Hf2NbS10Zr2 (space group P3m1, no. 156), neutral S vacancy defect (site 1 of 10), 45-atom cell
functional: optB88-vdW
electronic density of states near the Fermi level (within about 0.4 eV): 0.348 states/eV per atom

AsSc5Se4 (100) (space group Immm, no. 71), 5.7 Å film
functional: rev-vdW-DF2
vacuum work function: 3.47 eV

CaIn2Ge2 (space group P-3m1), (11-20) surface, 8.9 Å film
functional: r2SCAN+D3(BJ)-ATM
remark: doubtful: it includes the strain energy of another functional's geometry
surface energy: 0.82 J m-2

Cd2Se3Zn (space group P31m, no. 157), As at the Se position (next to 3 Cd and 1 Zn), 1 in 18
functional: PET-OMat-S (machine-learned potential)
substitutional energy: 1.65 eV

CuAl2-type AgIn2, Pt at the Ag position, 1 in 8
functional: PBEsol
electronic density of states near the Fermi level (within about 0.4 eV): 0.374 states/eV per atom

S4Se4Ti3Zr, 2D form
functional: PBEsol
remark: doubtful: the cell and its end members may not have kept one structure
mixing enthalpy ΔH_mix with respect to TiSSe and ZrSSe in the same 2D structure: 16.54 meV per atom

AlIrTa (space group P-62m, no. 189)
functional: PBEsol
electronic density of states near the Fermi level (within about 0.2 eV): 0.387 states/eV per atom
G_Hill: 105.8 GPa
modulus of elasticity (Hill average): 275.9 GPa
c11: 387.8 GPa
c12: 203.8 GPa
c13: 139.7 GPa

Fe2AlB2 (space group Cmmm)
functional: PBEsol+DMFT
largest screened d-shell local moment in the paramagnetic phase: 0.738 μB
largest instantaneous d-shell moment m_inst: 1.795 μB
quasi-particle mass in units of the bare band mass: 2.244

Sb6Se2Te7 (space group Cm), sheet, 2 layers
functional: HSE06+D3
cleaving energy: 0.26 J m-2

F6HfMn (space group Fm-3m, no. 225), neutral antisite Mn on the Hf sublattice, 32-atom cell
functional: PBEsol
total spin magnetic moment of the cell: 23 μB
largest local spin magnetic moment μ_spin: 4.374 μB

FHLa2Se2 (space group P-6m2, no. 187)
functional: r2SCAN
calculated largest gap near EF: 2.233 eV
calculated ε(lowest unoccupied) − ε(highest occupied): 2.233 eV

CoAg2Cu (space group R3m)
functional: r2SCAN
lattice parameter a: 2.727 Å
unit-cell edge length c: 26.94 Å
volumetric mass density: 9.713 g/cm^3
average nearest-neighbor distance: 2.623 Å
minimum atomic pair distance r_min: 2.520 Å